* MoSSe (P6_3mc, No. 186): PBE+D3(BJ) relative energy E_rel (reference: P3m1 ordering) -4.712 meV/atom
* W2S3Se (P-6m2, No. 187), ordered P-6m2 structure with 20% unlike-atom pairs: rev-vdW-DF2 (remark: doubtful: it includes the strain energy of another functional's geometry) relative energy E_rel (reference: P3m1 ordering) 0.976 meV/atom